Calculations on VPdTe2S2 (P2/m) with r²SCAN yield a density of 5.917 g/cm³, a mean distance to the nearest neighbour of 2.453 Å, a lattice constant a of 5.903 Å, a lattice constant b of 3.544 Å, a lattice constant c of 6.395 Å and a β of the conventional cell of 90.09 °. Calculations on In5B2P4As3 (R3m) with GGA-PBE yield a density of 4.779 g/cm³, a mean distance to the nearest neighbour of 2.382 Å, a lattice constant a of 4.021 Å, a lattice constant c of 70.30 Å and a mean distance from the B site to its 4 nearest neighbours of 2.308 Å. With GGA-PBEsol, we obtain for TaFeLaNaO6 (F-43m) a density of 6.819 g/cm³. With GGA-PBEsol, we obtain for Pd3Gd (Pm-3m) (biaxially strained by +1.6% in the (110) plane) a density of 11.48 g/cm³, a mean distance to the nearest neighbour of 2.844 Å, a shortest distance from Pd to its first shell of neighbours of 2.844 Å, a longest distance from Pd to its first shell of neighbours of 2.927 Å and a strain normal to the (110) plane of -1.291 %. With rev-vdW-DF2, we obtain for SnPbSe3 (R3m) a density of 6.865 g/cm³, a mean distance to the nearest neighbour of 2.815 Å, a lattice constant a of 4.039 Å, a lattice constant c of 28.91 Å and a mean distance from the Sn site to its 6 nearest neighbours of 2.815 Å. With GGA-PBEsol, we obtain for Ru2ZrN3 (I4/mmm) a density of 8.999 g/cm³, a mean distance to the nearest neighbour of 2.086 Å, a lattice constant a of 3.052 Å, a lattice constant c of 13.29 Å and a mean distance from the Ru site to its 6 nearest neighbours of 2.152 Å. Calculations on Rh3NdC (Pm-3m) (biaxially strained by -1.5% in the (001) plane) with GGA-PBEsol yield a density of 10.80 g/cm³, a mean distance to the nearest neighbour of 2.237 Å, a shortest distance from Nd to its first shell of neighbours of 2.905 Å, a longest distance from Nd to its first shell of neighbours of 2.951 Å and a strain normal to the (001) plane of 1.570 %. With GGA-PBE, we obtain for Ir3Nb4P8 (P-4m2) a density of 8.570 g/cm³, a mean distance to the nearest neighbour of 2.484 Å, a lattice constant a of 3.681 Å, a lattice constant c of 17.10 Å and a mean distance from the Ir site to its first shell of neighbours of 2.462 Å. Calculations on RuN (F-43m) with GGA-PBEsol yield a density of 8.387 g/cm³, a mean distance to the nearest neighbour of 1.949 Å, a lattice constant a of 4.500 Å and a mean distance from the Ru site to its 4 nearest neighbours of 1.949 Å. Measurements on MoFe (P42/mnm) find a density of 9 g/cm³. Calculations on MoFe (R-3m) with GGA-PBE (remark: not the ground state) yield a density of 9.235 g/cm³, a mean distance to the nearest neighbour of 2.662 Å, a lattice constant a of 2.703 Å, a lattice constant c of 12.94 Å and a mean distance from the Fe site to its 12 nearest neighbours of 2.683 Å. With GGA-PBEsol, we obtain for Ga3In3P4Sb2 (P3m1) a density of 5.005 g/cm³, a mean distance to the nearest neighbour of 2.504 Å, a lattice constant a of 4.149 Å, a lattice constant c of 20.50 Å and a mean distance from the P site to its 4 nearest neighbours of 2.508 Å. With PBE+D3(BJ), we obtain for TaMoS3Se (P3m1) a density of 6.704 g/cm³, a mean distance to the nearest neighbour of 2.455 Å, a lattice constant a of 3.257 Å, a lattice constant c of 12.19 Å and a mean distance from the Mo site to its 6 nearest neighbours of 2.424 Å. With GGA-PBEsol, we obtain for CdMg3O4 (Pm-3m) (biaxially strained by +2% in the (110) plane) a density of 4.744 g/cm³, a mean distance to the nearest neighbour of 2.207 Å, a shortest distance from O to its first shell of neighbours of 2.207 Å, a longest distance from O to its first shell of neighbours of 2.242 Å and a strain normal to the (110) plane of -1.220 %. Calculations on Al2Pt4IrMn (R-3m) with GGA-PBEsol yield a density of 15.46 g/cm³, a mean distance to the nearest neighbour of 2.548 Å, a lattice constant a of 4.287 Å, a lattice constant c of 21.90 Å and a mean distance from the Ir site to its 14 nearest neighbours of 2.843 Å. Calculations on HfZr3Se8 (P-43m) with GGA-PBEsol yield a density of 6.473 g/cm³, a mean distance to the nearest neighbour of 2.657 Å, a lattice constant a of 6.527 Å and a mean distance from the Se site to its 2 nearest neighbours of 2.732 Å. Calculations on Zn3Cd2Se5 (R3m) with GGA-PBEsol yield a density of 5.497 g/cm³, a mean distance to the nearest neighbour of 2.479 Å, a lattice constant a of 4.098 Å, a lattice constant c of 50.84 Å and a mean distance from the Se site to its 4 nearest neighbours of 2.523 Å.